[r2SCAN+U+rVV10] PtMn3O8 (space group R-3m): avg. on-site spring constant k of Mn = 431 N/m, avg. on-site spring constant k of Pt = 720 N/m, avg. on-site spring constant k of O = 251 N/m
[r2SCAN + SOC] GaAs (gallium arsenide) (space group P4_2/mnm), negative charge carriers (e⁻) (remark: The undoped crystal's own electrons and holes change the coefficient by 10 μV/K or more up to 10¹⁸ per cm³ at 900 K, and the second set's often at heavier doping and lower temperature too. Those values hang on the gap, and on giving electrons and holes the same relaxation time. r2SCAN usually makes a gap too narrow. HSE06 gives these bands a gap of 1.24 eV): S (600 K, doping 1e+18 cm⁻³) = -470 uV/K, S (600 K, doping 1e+19 cm⁻³) = -276 uV/K, S (600 K, doping 1e+20 cm⁻³) = -118 uV/K
[HSE06 + SOC] C4H6N11NaO2 (space group C2/c), negative charge carriers (e⁻): S (300 K, doping 1e+18 cm⁻³) = -693 uV/K, S (300 K, doping 1e+19 cm⁻³) = -494 uV/K, S (300 K, doping 1e+20 cm⁻³) = -297 uV/K, S (300 K, doping 1e+21 cm⁻³) = -112 uV/K
[r2SCAN meta-GGA] AgCu4Zr (space group F-43m): superconducting energy gap = 0.16 meV, relative width of the superconducting gap distribution = 39 %, London magnetic penetration depth = 57 nm, SC coherence length (ξ) = 340 nm, phonon-enhanced Sommerfeld coefficient = 13 mJ/(K² mol of formula units), Fermi-level density of states g(EF) summed over spin = 0.63 per eV per atom